Simulation summary

orthorhombic ordered Cu3Al0.5Ga0.5 [Pmm2], pressure: 10 GPa by DFT-PBEsol → longest Cu–neighbour distance in the first coordination sphere 2.537 Å, relative volume variation -5.597 %